First-principles data

When TiNi2Si3 (space group I4/mmm) is calculated with optPBE-vdW (remark: doubtful: it includes the strain energy of another functional's geometry), the formation energy is -0.45 eV per atom. We ran WC on the (100) face of TiPtNiZn (space group I-4m2) (5.7 Å thin film) and found that its work function is 4.08 eV. When a neutral Zr interstitial in Na2ZrF6 (space group P-31m) (27-atom cell) is calculated with DFT-PBEsol, the net spin moment of the cell is 2 μB and the largest spin moment on one atom is 0.556 μB. We ran hybrid DFT (HSE06) on a neutral Sc-on-Zn antisite (site 2 of 3) in Sc3Pd2Zn7 (space group C2/m) (36-atom cell, from the pure elements) (remark: doubtful: it includes the strain energy of another functional's geometry) and found that its formation energy is 0.46 eV. When the (110) surface of TaNbSi (space group Fmmm) (8.8 Å film) is calculated with HISS+SOC (remark: doubtful: it includes the strain energy of another functional's geometry), the surface energy is 2.84 J/m². When S on the As site (site 1 of 4) in CdAl<sub>4</sub>As<sub>4</sub>Se (space group R3m) (substitution level 1/16) is calculated with r²SCAN+D3(BJ)-ATM, the substitution energy is 0.32 eV. When the (101) face of MoFe<sub>2</sub>Pt<sub>3</sub> (space group P4/mmm) (10.5 Å thin film) is calculated with DFT (r2SCAN), the magnetic moment is 1.23 μB per atom. When a neutral Cu-on-Ru antisite in RuCuAl<sub>6</sub> (space group P2/m) (periodic cell with 32 atoms) is calculated with DFT (r2SCAN), the density of states within about 0.4 eV of the Fermi level is 0.376 states/eV per atom. We ran PET-OMat-S (machine-learned potential) on Ti4CoCu3 (space group I4mm) (remark: without LO-TO splitting) and found that its highest zone-center phonon is 301 cm⁻¹. We ran hybrid DFT (HSE06) on CaH<sub>2</sub> (space group Fm-3m) and found that its onset of strong absorption (10 per μm) is 4.672 eV, its reflectance at 589 nm is 9.450 %, its refractive index at 589 nm is 1.888, its extinction coefficient at 589 nm is 0.000, its refractive index at 193 nm is 1.493 and its extinction coefficient at 193 nm is 1.021. We ran rMS-RPBEl on the (101) surface of RbSrCl2Br (space group P4/mbm, No. 127) (film 7.0 angstroms in thickness) (remark: doubtful: the cells may differ in a second way, such as a distortion that only some of them made, so their differences needn't come from the stated change) and found that its electron affinity is 1.07 eV. We ran DFT (r2SCAN) on the (100) face of BaAuIn<sub>3</sub> (space group I4mm) (4.7 Å thin film) and found that its mean distance to the nearest neighbour is 2.906 Å, its distance between the film's outermost nuclei is 3.212 Å and its shortest distance between two atoms is 2.775 Å.